## Zn28PdO30 [P31m, #157]
DFT-r2SCAN results
G: 36 GPa
elastic modulus: 99 GPa

## CsHfReN4 [P-3, #147]
r2SCAN+rVV10 results
G: 19 GPa
elastic modulus: 50 GPa

## Sc6InGa [P-6m2]
DFT-r2SCAN results
G: 43 GPa
elastic modulus: 106 GPa

## CuBe4AlO6 [R-3m]
r2SCAN+U results
G: 125 GPa
elastic modulus: 314 GPa

## Sc2C3 [I4/mmm, #139]
DFT-r2SCAN results
G: 64 GPa
elastic modulus: 167 GPa

## Tl2SiF6 [P63mc, #186]
DFT-r2SCAN results
G: 8 GPa
elastic modulus: 22 GPa

## BiV3O9 [P21, #4]
DFT-r2SCAN results
G: 13 GPa
elastic modulus: 33 GPa

## Zr2TaSi2 [P4/mbm]
DFT-PBEsol results
G: 115 GPa
elastic modulus: 282 GPa